DFT results

| Compound | Case | Functional | Remark | Lower limit of log10 of the uptake rate on Mo(110) over that on chlorinated Si3N4 (550 °C) | Upper limit of log10 of the uptake rate on Mo(110) over that on chlorinated Si3N4 (550 °C) |
|---|---|---|---|---|---|
| bare Mo(110) versus β-Si3N4(0001) with 6.0 Cl and 6.0 NH per nm² | initial uptake of MoCl5 with no inhibitor, partial pressure of the precursor: 10 Pa | transition-state theory on rev-vdW-DF2//r²SCAN+rVV10 (no better than guessing on published processes) | this method missed its lab check on sticking probabilities; first steps on ideal surfaces, not a film's selectivity; the limits are for a further step that takes 1 s or no time; this approach missed its lab check on selectivity; uptake on Mo(110) may be too high | 13.8 | 15.3 |